{"compound": "Li₂SrGeS₂Se₂", "space_group": "C2, monoclinic", "method": "PET-OMat-S (machine-learned potential)", "volume [Å³/atom]": 23.1}
{"compound": "NiRhMo₂", "space_group": "I4/mmm, tetragonal", "method": "PET-OMat-S (machine-learned potential)", "volume [Å³/atom]": 14.0}
{"compound": "Sn5SSe3Te", "space_group": "R3m", "method": "DFT (LDA)", "volume [Å³/atom]": 26.1}
{"compound": "FeZn3Te4", "space_group": "P-42m", "method": "hybrid DFT (HSE06)", "volume [Å³/atom]": 29.3}